formula, space group, method, remark, ΔE_mix vs. Pmmn SrGeO₂ and Pmmn SrPbO₂ [meV per atom]
Sr₂PbGeO₄, "Pmm2, no. 25", PBEsol+D3, doubtful: it includes the strain energy of another functional's geometry, -1.194